CoNi2InSb (11-20) surface in P-6m2, 6.2 Å thick
functional: r2SCAN meta-GGA
mean nearest-neighbour distance: 2.456 Å
slab thickness between the outermost nuclei: 4.368 Å
smallest interatomic separation: 2.366 Å

Au8Ga2Sb (110) surface in C2/m, 11.2 Å thick
functional: DFT (PBEsol)
mean nearest-neighbour distance: 2.622 Å
slab thickness between the outermost nuclei: 10.73 Å
smallest interatomic separation: 2.477 Å